Substitutional arsenic on the oxygen site (AsO) in normal spinel magnesium aluminate was studied in r2SCAN with HSE06 band edges (remark: an unsure finite-size correction; the host's gap may be too narrow; this method missed its lab check), where its triple donor level (2+/3+) above E<sub>v</sub> equals 2.29 eV and its triple donor level (2+/3+) below E<sub>c</sub> equals 4.89 eV.